DFT results

Task: estimate the r²SCAN result for the (110) face of tetragonal Ti2Rh in I4/mmm (6.4 Å thick film).
Answer: work function 4.17 eV

Q: What does r²SCAN give for the (100) face of orthorhombic Pd3Bi in Pmma (16.4 Å thick film)?
A: The work function is 4.54 eV.

Q: What does r2SCAN+D3(BJ) give for a free-standing 2D crystal of monoclinic NbMn2S6 in C2/m (1 layer thick)?
A: The work function is 5.50 eV.

Q: What does r²SCAN give for a slab model of the (110) surface of CaScAu4 (about 10 Å thick, with silver in place of the outermost gold)?
A: The work function is 3.49 eV.

Q: What does HSEsol+SOC give for the (010) face of orthorhombic ZrGe in Cmcm (5.0 Å thick film) (remark: doubtful)?
A: The work function is 3.53 eV.

Task: estimate the GGA-PBEsol result for the (10-10) face of hexagonal Al5Si in P-62m (8.4 Å thick film).
Answer: work function 4.20 eV

Q: What does LDA give for the (100) face of tetragonal ordered Zr0.75Ti0.25N in I4/mmm (9.0 Å thick film)?
A: The work function is 2.67 eV.

Task: estimate the LDA result for the (10-11) face of rhombohedral Ca4Ga2Al in R-3m (4.4 Å thick film).
Answer: work function 2.57 eV

Q: What does GGA-PBEsol give for the (11-20) surface of Ag5Al in P-3m1 (8.7 Å film)?
A: The work function is 4.36 eV.

Task: estimate the HSE result for the (110) face of tetragonal Co2Pt in I4/mmm (3.7 Å thick film).
Answer: work function 4.84 eV

Task: estimate the r²SCAN result for the (001) face of tetragonal Rh8Sn in I4/mmm (5.8 Å thick film).
Answer: work function 4.91 eV

Task: estimate the mBEEF result for the (100) surface of TiPtPdAu in I-4m2 (5.9 Å film).
Answer: work function 4.77 eV

Task: estimate the LDA result for the (110) face of orthorhombic HfTi2Sb in Cmcm (7.6 Å thick film).
Answer: work function 3.89 eV

Task: estimate the GGA-PBEsol result for the (010) surface of RbO2F2 in C2/m (4.4 Å film) (remark: doubtful: the cells may differ in a second way, such as a distortion that only some of them made, so their differences needn't come from the stated change).
Answer: work function 5.56 eV

Q: What does r²SCAN give for the (10-11) face of rhombohedral Co3Cu2 in R-3m (8.5 Å thick film)?
A: The work function is 4.53 eV.

Q: What does BLYP give for the (001) surface of MgPd2Ag6 in C2/m (12.0 Å film) (remark: doubtful)?
A: The work function is 4.08 eV.

Q: What does optPBE-vdW give for the (100) face of tetragonal LaRu2GeSi in I4mm (8.5 Å thick film)?
A: The work function is 4.31 eV.

Task: estimate the vdW-DF-cx result for the (110) surface of Ni3AuZn2 in P4/mmm (5.9 Å film).
Answer: work function 4.87 eV

Q: What does GGA-PBEsol give for the (101) face of tetragonal Fe3Co4 in I4/mmm (8.3 Å thick film)?
A: The work function is 4.31 eV.

Task: estimate the MS-B86bl result for a free-standing 2D crystal of monoclinic SnTaVS6 in Cm (2L) (remark: doubtful).
Answer: work function 5.84 eV

Q: What does rev-vdW-DF2 give for a (110) film of WRu2Si (about 8 Å thick (on the ordered crystal's own axes))?
A: The work function is 4.93 eV.

Task: estimate the HSE result for the (101) face of tetragonal VRuAg2 in P4/nmm (8.6 Å thick film).
Answer: work function 4.26 eV

Task: estimate the r2SCAN+rVV10 result for the (100) face of tetragonal TiRuAgAl in I-4m2 (5.6 Å thick film).
Answer: work function 4.47 eV

Task: estimate the r2SCAN+SOC result for the (101) surface of CaLa2Pd2 in P4/mbm (12.7 Å film).
Answer: work function 2.79 eV